Simulation summary

When hexagonal Sn$_{4}$Co$_{2}$Y$_{3}$ (#174) is calculated with HSE06, the calculated band gap is 0.00 eV.

When tetragonal Al$_{2}$Ir$_{2}$FeMnHf$_{2}$ (#115) is calculated with HSE06, the calculated band gap is 0.00 eV.

When F₆LiNRb₂ (Fm3̄m, cubic) is calculated with LDA, the Poisson's ratio from the Hill-averaged bulk and shear moduli is 0.304.

When monoclinic NiRu$_{2}$FeLa$_{2}$ (#12) is calculated with r²SCAN, the crystal density is 9.112 g/cm³, the mean distance to the closest neighbouring atom is 2.688 Å, the lattice parameter a is 8.867 Å, the lattice parameter b is 5.549 Å, the lattice parameter c is 5.052 Å and the ∠(a, c) of the conventional cell is 119.3 deg.

We ran HSE06 on rhombohedral PbCdCl$_{6}$ (#148) and found that its bulk modulus is 20 GPa.

When InFeGaF6 (C2) (spins up-down-up-down) is calculated with r²SCAN, the highest spin moment of any atom is 3.465 Bohr magnetons and the energy relative to the FM-initialized state is -0.068 meV per Fe atom.

We ran PBEsol+DMFT on hexagonal ordered Mo$_{0.5}$W$_{0.5}$N$_{2}$ (#187) (+1% biaxial strain in the (11-20) plane) and found that its long-time d-shell moment in the paramagnet (maximum over sites) is 0.038 Bohr magnetons and its maximum equal-time d-shell moment is 1.661 Bohr magnetons.

We ran HSE06 on monoclinic ordered Sn$_{0.5}$Ge$_{0.5}$Se (#12) (remark: doubtful: it includes the strain energy of another functional's geometry) and found that its energy difference ΔE with respect to the C2/m ordered configuration is -3.923 meV atom⁻¹.

When WPt7 (I4/mmm) is calculated with r²SCAN, the crystal density is 20.93 g/cm³, the mean distance to the closest neighbouring atom is 2.748 Å, the lattice parameter a is 3.956 Å, the lattice parameter c is 15.71 Å and the mean distance d$_{avg}$ of the 12 nearest atoms from the W site is 2.753 Å.

We ran HSE06+BSE on SrO (P63/mmc) (+1% biaxial strain in the (11-20) plane) and found that its optical transition energy (median) is 7.740 eV.

We ran PBEsol on Ti6MoAl5 (Cmmm) and found that its cell volume per atom is 15.7 Å³/atom.

We ran vdW-DF-cx on tetragonal CoMoTa (#107) and found that its calculated band gap is 0.00 eV.

When trigonal Pb$_{3}$SeTe$_{2}$ (#164) is calculated with BLYP, the ΔE$_{f}$ is -0.55 eV atom⁻¹.

When monoclinic Al$_{4}$GaInAs$_{4}$P$_{2}$ (#8) is calculated with LDA, the cell volume per atom is 22.3 Å³/atom.

We ran PBEsol+SOC on trigonal W$_{3}$HfSe$_{5}$Te$_{3}$ (#156) and found that its N(E) within ~0.4 eV of E$_{F}$ is 0.510 states/eV per atom.

We ran PET-OMat-S (machine-learned potential) on tetragonal Ag$_{3}$Ni$_{12}$Mn (#123) and found that its ΔE$_{f}$ is 0.14 eV atom⁻¹.